Relaxed structures from a DFT study of C on Si's site next to N on C's site in SiC (P63mc)

They can include metastable forms and reference structures, such as a clean host or a free molecule. Learned potentials proposed many of the starting structures, and made any amorphous part.

A periodic cell (C200NSi199, net moment 1 μB), relaxed in DD-r2SCAN (15.1% exact exchange):
400
Lattice="15.3472 0 0 -7.6736 13.2911 0 0 0 20.0951" pbc="T T T"
Si 0.002 0 0.003
Si 3.07 0.001 0
Si 12.278 0 0.001
Si -1.532 2.658 0
Si 1.536 2.657 0
Si 10.744 2.659 -0.001
Si -3.068 5.318 0
Si 0.002 5.316 0
Si 3.069 5.315 -0.001
Si 9.209 5.317 -0.001
Si -4.603 7.977 0
Si -1.535 7.977 0
Si 1.534 7.975 0
Si 4.603 7.974 0
Si 7.674 7.976 0.001
Si -6.138 10.635 0.003
Si -3.07 10.635 0
Si -0.002 10.634 -0.001
Si 3.068 10.633 0
Si 6.139 10.633 0.003
C 0.006 0.001 1.89
C 3.074 0.003 1.887
C 6.141 0.002 1.883
C 9.211 0.002 1.882
C 12.283 0.001 1.886
C -1.53 2.659 1.886
C 1.539 2.658 1.887
C 4.607 2.66 1.883
C 7.677 2.66 1.88
C 10.747 2.66 1.883
C -3.066 5.319 1.885
C 0.004 5.317 1.887
C 3.07 5.316 1.886
C 6.142 5.319 1.882
C 9.212 5.319 1.883
C -4.601 7.979 1.886
C -1.533 7.978 1.887
C 1.535 7.975 1.885
C 4.605 7.976 1.885
C 7.677 7.979 1.886
C -6.135 10.638 1.89
C -3.068 10.637 1.887
C 0 10.634 1.886
C 3.071 10.634 1.885
C 6.142 10.635 1.889
Si 0.005 1.773 2.519
Si 3.074 1.774 2.518
Si 6.143 1.775 2.511
Si 9.212 1.774 2.51
Si 12.282 1.774 2.514
Si -1.532 4.431 2.515
Si 1.538 4.428 2.519
Si 4.608 4.433 2.512
Si 7.677 4.433 2.51
Si 10.746 4.433 2.512
Si -3.067 7.091 2.515
Si 0.001 7.09 2.515
Si 3.071 7.089 2.514
Si 6.142 7.092 2.512
Si 9.212 7.092 2.514
Si 1.535 9.748 2.514
Si 4.606 9.748 2.514
Si -4.601 9.752 2.519
Si -1.536 9.751 2.519
Si 7.679 9.752 2.519
Si -6.131 12.41 2.525
Si -3.066 12.409 2.518
Si 0.003 12.407 2.512
Si 3.073 12.406 2.512
Si 6.145 12.408 2.519
C 0.008 1.772 4.412
C 3.08 1.777 4.411
C 6.148 1.778 4.401
C 9.216 1.776 4.4
C 12.285 1.774 4.404
C -1.53 4.431 4.405
C 1.539 4.425 4.414
C 4.611 4.436 4.403
C 7.68 4.436 4.4
C 10.748 4.434 4.403
C -3.067 7.092 4.405
C 0.001 7.089 4.408
C 3.071 7.089 4.405
C 6.144 7.096 4.402
C 9.213 7.094 4.404
C 1.536 9.749 4.405
C 4.608 9.75 4.404
C -4.6 9.754 4.412
C -1.538 9.754 4.414
C 7.683 9.756 4.412
C -6.121 12.415 4.423
C -3.061 12.412 4.411
C 0.008 12.409 4.403
C 3.078 12.407 4.402
C 6.152 12.409 4.412
Si 0.015 0.004 5.044
Si 3.09 0.012 5.048
Si 6.15 0.007 5.025
Si 9.218 0.003 5.022
Si 12.287 0.002 5.026
Si 1.543 2.649 5.043
Si -1.528 2.659 5.028
Si 4.615 2.665 5.025
Si 7.683 2.664 5.021
Si 10.751 2.661 5.023
Si -3.065 5.319 5.025
Si 0.004 5.315 5.029
Si 3.075 5.316 5.027
Si 6.147 5.324 5.022
Si 9.215 5.322 5.023
Si -4.6 7.981 5.028
Si -1.534 7.979 5.029
Si 1.536 7.976 5.026
Si 4.607 7.977 5.024
Si 7.68 7.982 5.026
Si -6.128 10.644 5.044
Si -3.074 10.645 5.043
Si 0.002 10.638 5.027
Si 3.073 10.635 5.024
Si 6.144 10.636 5.029
C 0.025 0.002 6.935
C 3.119 0.029 6.948
C 6.16 0.01 6.908
C 9.225 0.004 6.904
C 12.292 0.001 6.91
C 1.547 2.636 6.94
C -1.525 2.657 6.912
C 4.623 2.672 6.908
C 7.689 2.667 6.904
C 10.755 2.662 6.907
C -3.063 5.32 6.909
C 0.005 5.311 6.914
C 3.075 5.314 6.911
C 6.15 5.329 6.904
C 9.218 5.325 6.907
C -4.601 7.984 6.912
C -1.537 7.982 6.914
C 1.535 7.975 6.911
C 4.606 7.976 6.908
C 7.681 7.987 6.91
C 0 10.64 6.911
C 3.071 10.634 6.908
C 6.141 10.634 6.911
C -6.125 10.654 6.935
C -3.083 10.655 6.94
Si 7.698 0.896 7.534
Si 10.758 0.89 7.536
Si 13.828 0.885 7.544
Si 0.013 3.533 7.544
Si 3.081 3.539 7.538
Si 12.289 3.547 7.538
Si 6.16 3.561 7.534
Si 9.223 3.553 7.534
Si -1.53 6.206 7.539
Si 1.539 6.2 7.537
Si 4.61 6.204 7.536
Si 7.684 6.214 7.536
Si 10.751 6.211 7.538
Si -3.073 8.878 7.544
Si 0 8.866 7.537
Si 3.07 8.861 7.537
Si 6.14 8.863 7.539
Si 9.215 8.875 7.544
Si -1.534 11.532 7.538
Si 1.539 11.524 7.536
Si 4.606 11.52 7.539
Si 1.582 0.854 7.599
Si 4.662 0.92 7.566
Si 7.671 11.518 7.552
Si -4.608 11.576 7.599
N 4.873 1.042 9.309
C 7.718 0.9 9.421
C 10.762 0.891 9.426
C 13.825 0.881 9.433
C 0.034 3.502 9.432
C 3.101 3.505 9.423
C 12.295 3.548 9.428
C 6.173 3.576 9.421
C 9.231 3.558 9.424
C -1.527 6.207 9.429
C 1.542 6.191 9.426
C 4.607 6.198 9.425
C 7.687 6.217 9.426
C 10.755 6.216 9.428
C -3.089 8.912 9.432
C -0.006 8.873 9.426
C 3.065 8.859 9.426
C 6.133 8.856 9.429
C 9.21 8.875 9.433
C 1.532 11.525 9.425
C 4.596 11.517 9.429
C 7.649 11.505 9.439
C -1.553 11.566 9.423
C 1.644 0.741 9.534
C -4.676 11.687 9.534
Si 9.228 0.006 10.045
Si 6.157 0.057 10.004
Si 4.662 2.646 10.004
Si 7.698 2.673 10.04
Si 10.758 2.663 10.046
Si -3.062 5.321 10.048
Si 0.012 5.299 10.047
Si 3.08 5.296 10.043
Si 6.154 5.331 10.045
Si 9.22 5.328 10.046
Si -1.544 7.995 10.047
Si 1.53 7.972 10.046
Si 4.599 7.969 10.047
Si 3.062 10.631 10.047
Si -0.013 10.652 10.043
Si 1.582 2.592 10.063
Si -1.522 2.65 10.051
Si -4.605 7.99 10.051
Si 7.675 7.983 10.05
Si 6.123 10.624 10.054
Si 9.182 10.644 10.072
Si -3.103 10.707 10.063
Si 4.611 13.288 10.05
Si 7.669 13.263 10.072
C -5.034 13.043 10.234
C -4.68 13.248 11.748
C 6.118 0.016 11.886
C 9.204 0.001 11.928
C 1.529 2.65 11.931
C 4.607 2.633 11.886
C 7.678 2.661 11.925
C 10.745 2.659 11.931
C 13.811 2.655 11.934
C -3.069 5.317 11.932
C -0.001 5.31 11.93
C 3.067 5.306 11.924
C 6.137 5.313 11.928
C 9.21 5.318 11.931
C -1.541 7.978 11.93
C 1.529 7.971 11.929
C 4.597 7.968 11.931
C 7.666 7.969 11.935
C 10.739 7.976 11.934
C -3.08 10.633 11.931
C -0.01 10.637 11.924
C 3.06 10.63 11.931
C 6.124 10.625 11.938
C 9.185 10.616 11.946
C 4.595 13.287 11.935
C 7.647 13.279 11.946
Si 3.059 1.734 12.485
Si 6.139 1.772 12.542
Si 4.601 4.414 12.538
Si -3.108 12.416 12.485
Si -0.016 12.411 12.538
Si -0.008 1.762 12.561
Si 9.209 1.773 12.556
Si 12.275 1.769 12.561
Si -1.536 4.427 12.56
Si 1.534 4.422 12.555
Si 7.674 4.431 12.556
Si 10.743 4.431 12.56
Si -3.073 7.089 12.56
Si -0.006 7.086 12.555
Si 3.064 7.081 12.556
Si 6.132 7.082 12.561
Si 9.204 7.088 12.561
Si -4.617 9.745 12.561
Si 1.525 9.746 12.556
Si 4.592 9.74 12.563
Si 7.656 9.736 12.569
Si -1.543 9.751 12.555
Si -6.169 12.388 12.551
Si 3.06 12.402 12.561
Si 6.121 12.396 12.569
C 3.066 1.747 14.4
C -0.007 1.766 14.449
C 6.138 1.772 14.432
C 9.206 1.772 14.446
C -1.538 4.427 14.45
C 1.532 4.423 14.444
C 4.599 4.418 14.433
C 7.672 4.429 14.446
C -3.074 7.088 14.45
C -0.006 7.086 14.446
C 3.064 7.082 14.446
C -4.613 9.744 14.449
C -1.543 9.748 14.444
C 1.526 9.745 14.446
C -6.149 12.399 14.444
C -3.093 12.415 14.4
C -0.014 12.408 14.433
C 12.274 1.769 14.451
C 10.741 4.429 14.45
C 6.132 7.083 14.45
C 9.203 7.087 14.451
C 4.595 9.742 14.453
C 7.662 9.741 14.457
C 3.061 12.402 14.45
C 6.127 12.399 14.457
Si 6.123 0 15.047
Si 4.596 2.645 15.047
Si 9.199 -0.001 15.064
Si 1.535 2.646 15.051
Si 7.67 2.657 15.064
Si 10.74 2.657 15.07
Si 13.809 2.655 15.071
Si -0.002 5.313 15.068
Si 3.066 5.309 15.063
Si 6.133 5.309 15.064
Si 9.205 5.315 15.07
Si 12.275 5.315 15.071
Si -1.54 7.975 15.068
Si 1.529 7.972 15.067
Si 4.597 7.969 15.071
Si 7.667 7.969 15.074
Si 10.738 7.974 15.071
Si -3.08 10.64 15.051
Si -0.009 10.635 15.063
Si 3.061 10.63 15.071
Si 6.129 10.628 15.077
Si 9.199 10.629 15.07
Si -4.615 13.285 15.055
Si 4.596 13.288 15.074
Si 7.665 13.286 15.07
C 1.536 2.652 16.942
C 4.597 2.652 16.938
C 7.67 2.656 16.949
C 3.068 5.313 16.949
C 6.134 5.313 16.95
C -3.074 10.638 16.942
C -0.004 10.634 16.949
C -4.609 13.289 16.944
C -1.543 13.289 16.938
C 1.529 13.289 16.95
C 10.741 2.657 16.955
C 13.811 2.656 16.955
C -0.001 5.315 16.953
C 9.206 5.315 16.955
C 12.276 5.316 16.955
C -1.537 7.975 16.953
C 1.532 7.973 16.953
C 4.6 7.972 16.956
C 7.67 7.972 16.958
C 10.74 7.975 16.955
C 3.065 10.631 16.955
C 6.134 10.63 16.96
C 9.203 10.631 16.955
C 4.599 13.29 16.958
C 7.669 13.288 16.955
Si 1.532 0.883 17.579
Si 4.599 0.883 17.574
Si 7.667 0.884 17.575
Si 10.738 0.885 17.583
Si 13.81 0.884 17.585
Si 0.001 3.541 17.578
Si 3.068 3.54 17.576
Si 6.133 3.54 17.575
Si 9.205 3.543 17.581
Si 12.277 3.543 17.584
Si -1.536 6.202 17.583
Si 1.534 6.201 17.58
Si 4.601 6.199 17.581
Si 7.67 6.2 17.583
Si 10.741 6.202 17.584
Si -3.072 8.864 17.578
Si -0.002 8.861 17.58
Si 3.066 8.859 17.583
Si 6.135 8.858 17.586
Si 9.205 8.86 17.585
Si -4.608 11.519 17.579
Si -1.539 11.52 17.576
Si 1.53 11.518 17.581
Si 4.6 11.517 17.586
Si 7.67 11.517 17.586
C 1.535 0.886 19.472
C 4.603 0.886 19.468
C 7.671 0.885 19.468
C 10.742 0.886 19.474
C 13.813 0.885 19.476
C 0.003 3.543 19.471
C 3.069 3.543 19.469
C 6.137 3.543 19.468
C 9.208 3.544 19.472
C 12.279 3.545 19.475
C -1.533 6.204 19.474
C 1.535 6.202 19.472
C 4.603 6.202 19.473
C 7.673 6.203 19.474
C 10.744 6.204 19.475
C -3.069 8.864 19.471
C 0 8.862 19.472
C 3.068 8.86 19.474
C 6.138 8.861 19.477
C 9.208 8.862 19.476
C -4.605 11.52 19.472
C -1.536 11.52 19.469
C 1.533 11.519 19.473
C 4.603 11.519 19.477
C 7.673 11.519 19.477
Si 6.138 0 20.092
Si 9.207 0 20.092
Si 4.604 2.658 20.092
Si 7.673 2.658 20.09
Si 6.138 5.316 20.092

A periodic cell (C200NSi199, charge -1), relaxed in DD-r2SCAN (15.1% exact exchange):
400
Lattice="15.3472 0 0 -7.6736 13.2911 0 0 0 20.0951" pbc="T T T"
Si 0.002 0 0.003
Si 3.07 0 -0.001
Si 12.278 0 0.001
Si -1.533 2.658 0.001
Si 1.536 2.657 0
Si 10.744 2.659 -0.001
Si -3.068 5.317 0
Si 0.002 5.316 0
Si 3.069 5.315 -0.001
Si 9.209 5.317 -0.001
Si -4.604 7.977 0.001
Si -1.535 7.977 0
Si 1.534 7.975 -0.001
Si 4.603 7.974 0
Si 7.674 7.976 0.001
Si -6.138 10.635 0.003
Si -3.07 10.636 0
Si -0.002 10.634 -0.001
Si 3.068 10.633 0
Si 6.139 10.633 0.003
C 0.006 0.001 1.89
C 3.074 0.003 1.887
C 6.141 0.002 1.883
C 9.211 0.002 1.883
C 12.282 0.001 1.886
C -1.53 2.659 1.886
C 1.539 2.658 1.887
C 4.607 2.66 1.883
C 7.677 2.66 1.881
C 10.747 2.66 1.884
C -3.066 5.319 1.885
C 0.003 5.317 1.886
C 3.071 5.316 1.885
C 6.141 5.318 1.883
C 9.212 5.319 1.884
C -4.601 7.979 1.886
C -1.533 7.978 1.886
C 1.535 7.975 1.885
C 4.605 7.975 1.884
C 7.676 7.978 1.886
C -6.135 10.638 1.89
C -3.068 10.637 1.887
C 0 10.635 1.885
C 3.07 10.634 1.884
C 6.142 10.635 1.888
Si 0.005 1.772 2.521
Si 3.074 1.773 2.52
Si 6.143 1.775 2.513
Si 9.212 1.774 2.512
Si 12.282 1.773 2.515
Si -1.532 4.431 2.516
Si 1.537 4.428 2.519
Si 4.607 4.432 2.514
Si 7.677 4.433 2.512
Si 10.746 4.433 2.514
Si -3.068 7.091 2.516
Si 0.001 7.089 2.516
Si 3.071 7.089 2.514
Si 6.142 7.092 2.514
Si 9.211 7.092 2.515
Si 1.535 9.748 2.514
Si 4.606 9.748 2.514
Si -4.602 9.752 2.521
Si -1.536 9.751 2.519
Si 7.679 9.752 2.52
Si -6.131 12.41 2.527
Si -3.067 12.409 2.52
Si 0.003 12.408 2.514
Si 3.073 12.407 2.514
Si 6.146 12.408 2.52
C 0.008 1.772 4.411
C 3.079 1.776 4.411
C 6.147 1.777 4.402
C 9.216 1.776 4.401
C 12.285 1.774 4.404
C -1.531 4.431 4.406
C 1.539 4.426 4.412
C 4.611 4.435 4.403
C 7.68 4.436 4.401
C 10.748 4.434 4.403
C -3.068 7.092 4.406
C 0.001 7.089 4.407
C 3.071 7.089 4.404
C 6.144 7.095 4.403
C 9.213 7.094 4.405
C 1.536 9.749 4.404
C 4.607 9.749 4.403
C -4.6 9.754 4.411
C -1.537 9.753 4.412
C 7.683 9.756 4.411
C -6.122 12.415 4.422
C -3.061 12.412 4.411
C 0.007 12.409 4.403
C 3.078 12.407 4.403
C 6.151 12.409 4.411
Si 0.015 0.004 5.049
Si 6.148 0.006 5.029
Si 9.218 0.003 5.024
Si 12.288 0.002 5.03
Si -1.527 2.657 5.032
Si 1.542 2.65 5.044
Si 4.614 2.663 5.029
Si 7.683 2.664 5.024
Si 10.751 2.661 5.026
Si -3.065 5.319 5.028
Si 0.004 5.315 5.031
Si 3.074 5.316 5.028
Si 6.146 5.324 5.024
Si 9.214 5.323 5.026
Si -4.601 7.982 5.032
Si -1.535 7.979 5.031
Si 1.536 7.976 5.027
Si 4.607 7.977 5.026
Si 7.68 7.983 5.03
Si -6.128 10.644 5.049
Si -3.073 10.644 5.044
Si 0.002 10.637 5.028
Si 3.073 10.635 5.026
Si 6.144 10.636 5.029
Si 3.088 0.011 5.055
C 0.026 0.003 6.933
C 3.116 0.027 6.95
C 6.158 0.01 6.911
C 9.224 0.004 6.905
C 12.292 0.001 6.911
C 1.547 2.64 6.933
C -1.525 2.655 6.913
C 4.622 2.67 6.911
C 7.688 2.667 6.905
C 10.755 2.662 6.908
C -3.064 5.32 6.91
C 0.005 5.312 6.914
C 3.075 5.315 6.911
C 6.15 5.328 6.905
C 9.217 5.325 6.908
C -4.602 7.985 6.913
C -1.537 7.982 6.914
C 1.535 7.975 6.911
C 4.606 7.976 6.908
C 7.681 7.987 6.911
C 0.001 10.639 6.911
C 3.071 10.634 6.908
C 6.139 10.633 6.906
C -6.124 10.655 6.933
C -3.08 10.653 6.933
Si 7.696 0.895 7.537
Si 10.76 0.889 7.54
Si 0.014 3.531 7.546
Si 3.08 3.538 7.541
Si 12.291 3.546 7.541
Si 6.158 3.559 7.537
Si 9.223 3.553 7.537
Si -1.53 6.206 7.541
Si 1.539 6.199 7.539
Si 4.61 6.204 7.538
Si 7.684 6.216 7.54
Si 10.751 6.214 7.541
Si -3.074 8.88 7.546
Si -0.001 8.866 7.539
Si 3.07 8.862 7.538
Si 6.141 8.864 7.541
Si -1.535 11.531 7.541
Si 1.539 11.524 7.538
Si 4.608 11.519 7.541
Si 1.581 0.859 7.612
Si 4.655 0.916 7.575
Si 13.832 0.881 7.559
Si 9.214 8.88 7.559
Si 7.672 11.518 7.554
Si -4.604 11.573 7.612
N 4.866 1.038 9.316
C 7.716 0.9 9.422
C 10.761 0.89 9.427
C 13.83 0.871 9.441
C 0.034 3.504 9.431
C 3.103 3.51 9.424
C 12.297 3.547 9.429
C 6.172 3.574 9.422
C 9.231 3.558 9.425
C -1.527 6.208 9.429
C 1.542 6.191 9.427
C 4.608 6.2 9.426
C 7.685 6.217 9.427
C 10.754 6.218 9.429
C -3.087 8.911 9.431
C -0.006 8.873 9.427
C 3.065 8.858 9.427
C 6.131 8.856 9.429
C 9.204 8.884 9.441
C 1.534 11.524 9.426
C 4.596 11.515 9.429
C 7.64 11.5 9.427
C -1.548 11.565 9.424
C 1.629 0.765 9.52
C -4.662 11.661 9.52
Si 9.228 0.006 10.046
Si 12.294 -0.001 10.049
Si 6.152 0.055 10.007
Si -1.517 2.637 10.05
Si 4.658 2.643 10.007
Si 7.698 2.672 10.04
Si 10.76 2.662 10.046
Si -3.062 5.321 10.048
Si 0.012 5.295 10.047
Si 3.081 5.295 10.044
Si 6.154 5.331 10.046
Si 9.22 5.33 10.046
Si -4.614 8.001 10.05
Si -1.548 7.996 10.047
Si 1.53 7.972 10.046
Si 4.601 7.971 10.048
Si 7.681 7.99 10.049
Si 3.064 10.633 10.048
Si -0.013 10.654 10.044
Si 1.583 2.582 10.057
Si 6.128 10.627 10.051
Si -6.153 10.705 10.091
Si -3.111 10.713 10.057
Si -7.619 13.243 10.091
C -5.245 12.922 10.324
C -4.663 13.257 11.78
C 6.125 0.015 11.888
C 9.206 0.001 11.929
C 1.534 2.647 11.93
C 4.61 2.639 11.888
C -1.535 2.657 11.934
C 7.679 2.662 11.926
C 10.746 2.659 11.931
C -3.068 5.318 11.933
C 0.001 5.31 11.93
C 3.068 5.308 11.925
C 6.138 5.314 11.929
C 9.211 5.319 11.931
C -4.605 7.975 11.934
C -1.54 7.979 11.93
C 1.529 7.972 11.929
C 4.597 7.969 11.932
C 7.665 7.969 11.936
C -3.079 10.638 11.93
C -0.009 10.636 11.925
C 3.061 10.63 11.932
C 6.126 10.626 11.938
C 4.594 13.287 11.936
C 9.187 10.601 11.958
C 7.635 13.289 11.958
Si 3.066 1.723 12.485
Si 6.138 1.772 12.54
Si 4.602 4.414 12.536
Si -6.156 12.396 12.481
Si -3.114 12.427 12.485
Si -0.016 12.412 12.536
Si -0.007 1.76 12.56
Si 9.21 1.773 12.555
Si 12.279 1.768 12.559
Si -1.535 4.426 12.557
Si 1.536 4.416 12.551
Si 7.675 4.432 12.555
Si 10.744 4.431 12.558
Si -3.074 7.091 12.557
Si -0.006 7.086 12.554
Si 3.065 7.081 12.555
Si 6.133 7.084 12.558
Si 9.205 7.093 12.559
Si -4.619 9.748 12.56
Si 1.525 9.747 12.555
Si 4.595 9.742 12.561
Si 7.663 9.738 12.568
Si -1.546 9.755 12.551
Si 3.062 12.403 12.558
Si 6.125 12.4 12.568
C 3.066 1.749 14.404
C 6.138 1.772 14.433
C 9.206 1.772 14.447
C -1.538 4.428 14.45
C 1.532 4.424 14.444
C 4.6 4.418 14.433
C 7.672 4.429 14.447
C -3.073 7.088 14.45
C -0.005 7.086 14.446
C 3.064 7.083 14.447
C -1.542 9.748 14.444
C 1.526 9.745 14.447
C -6.155 12.396 14.431
C -3.091 12.414 14.404
C -0.013 12.408 14.433
C -0.005 1.768 14.451
C 12.275 1.769 14.452
C 10.741 4.43 14.45
C 6.132 7.083 14.451
C 9.204 7.088 14.452
C -4.611 9.745 14.451
C 4.594 9.741 14.453
C 7.66 9.739 14.459
C 3.06 12.402 14.451
C 6.125 12.397 14.459
Si 6.12 -0.001 15.045
Si 1.537 2.645 15.049
Si 4.594 2.643 15.045
Si -3.08 10.642 15.049
Si -4.626 13.279 15.044
Si 9.198 -0.001 15.062
Si 7.67 2.656 15.062
Si 10.741 2.657 15.068
Si 13.812 2.654 15.069
Si -0.002 5.312 15.065
Si 3.066 5.308 15.06
Si 6.132 5.309 15.062
Si 9.206 5.316 15.068
Si 12.276 5.316 15.069
Si -1.54 7.976 15.065
Si 1.529 7.972 15.066
Si 4.598 7.97 15.069
Si 7.667 7.972 15.072
Si 10.739 7.977 15.069
Si -0.009 10.635 15.06
Si 3.062 10.63 15.069
Si 6.13 10.628 15.075
Si 9.198 10.638 15.06
Si 4.598 13.287 15.072
Si 7.673 13.28 15.06
C 1.536 2.653 16.943
C 4.598 2.653 16.939
C 7.67 2.656 16.949
C 3.068 5.313 16.949
C -3.073 10.638 16.943
C -0.004 10.634 16.949
C -4.61 13.288 16.942
C -1.543 13.289 16.939
C 9.202 -0.001 16.95
C 12.272 -0.001 16.958
C 10.741 2.657 16.955
C 13.81 2.656 16.956
C -0.001 5.315 16.952
C 6.135 5.312 16.95
C 9.206 5.315 16.955
C 12.276 5.316 16.955
C -1.537 7.975 16.952
C 1.532 7.973 16.953
C 4.6 7.972 16.956
C 7.67 7.971 16.958
C 10.74 7.974 16.956
C 3.065 10.631 16.956
C 6.133 10.63 16.961
C 9.203 10.63 16.954
C 7.668 13.288 16.954
Si 1.532 0.882 17.576
Si 4.596 0.882 17.571
Si 7.666 0.883 17.574
Si 10.739 0.885 17.582
Si 13.811 0.883 17.583
Si 0.002 3.54 17.577
Si 3.067 3.539 17.575
Si 6.133 3.54 17.574
Si 9.205 3.543 17.58
Si 12.277 3.543 17.583
Si -1.535 6.202 17.581
Si 1.534 6.2 17.579
Si 4.601 6.199 17.58
Si 7.67 6.2 17.582
Si 10.742 6.203 17.583
Si -3.072 8.865 17.577
Si -0.003 8.862 17.579
Si 3.066 8.859 17.582
Si 6.136 8.859 17.585
Si 9.205 8.861 17.583
Si -4.61 11.519 17.576
Si -1.54 11.52 17.575
Si 1.53 11.518 17.58
Si 4.601 11.518 17.585
Si 7.671 11.518 17.583
C 1.535 0.886 19.472
C 4.603 0.886 19.468
C 7.671 0.885 19.468
C 10.742 0.886 19.474
C 13.813 0.886 19.476
C 0.002 3.543 19.472
C 3.07 3.543 19.47
C 6.137 3.543 19.468
C 9.208 3.544 19.472
C 12.279 3.545 19.475
C -1.534 6.203 19.474
C 1.535 6.202 19.472
C 4.603 6.202 19.472
C 7.673 6.202 19.474
C 10.744 6.204 19.475
C -3.069 8.864 19.472
C 0 8.862 19.472
C 3.068 8.86 19.474
C 6.138 8.86 19.477
C 9.208 8.862 19.476
C -4.605 11.52 19.472
C -1.536 11.52 19.47
C 1.533 11.519 19.472
C 4.603 11.519 19.477
C 7.673 11.519 19.477
Si 6.137 0.001 20.092
Si 9.207 0 20.093
Si 4.603 2.657 20.092
Si 7.673 2.658 20.091
Si 6.138 5.316 20.093
